Computed values

formula, space group, theory, remark, highest Γ-point phonon frequency [cm^-1]
Sn4S7Te, "P3m1, trigonal", rVV10, without LO-TO splitting, 317
Co2MnNi6, C2/m, MACE-MPA-0 (machine-learned potential), without LO-TO splitting, 248
VRu8, "I4/mmm, tetragonal", PET-OMat-S (machine-learned potential), without LO-TO splitting, 222
BaLaBiZrO6, "R3, rhombohedral", SevenNet-0 (machine-learned potential), without LO-TO splitting, 590
Au2CdSiTe4, "I-42m, tetragonal", PBEsol+D3(BJ), without LO-TO splitting, 345
Hf3InN, "Pm-3m, cubic", PET-OMAD-S (machine-learned potential), without LO-TO splitting, 546
Sn6Se5, "C2/m, monoclinic", MACE-MPA-0 (machine-learned potential), without LO-TO splitting, 150
Cd3ZnS3Te, "P3m1, trigonal", PBEsol, without LO-TO splitting, 316
Hf3NbN, "Pm-3m, cubic", PET-OMat-S (machine-learned potential), without LO-TO splitting, 517
AgAuGaBO4, "I-4, tetragonal", SevenNet-l3i5 (machine-learned potential), without LO-TO splitting, 829
Ba2Sc3GaO8, "P3, trigonal", MACE-MPA-0+D3(BJ) (machine-learned potential), without LO-TO splitting, 863
Ba2SrCl6, "P-62m, hexagonal", SevenNet-l3i5 (machine-learned potential), without LO-TO splitting, 211